Cu3Mg2TaO6 in #12
functional: HSE06
calculated lowest direct bandgap: 3.06 eV
calculated band-gap energy (incl. SOC): 3.04 eV

CsAuGa2S4 in #10
functional: r²SCAN+rVV10
mass density: 4.19 g cm⁻³
E_hull (compound itself excluded from the hull): 69 meV atom⁻¹
atomisation energy per atom: 3.72 eV/atom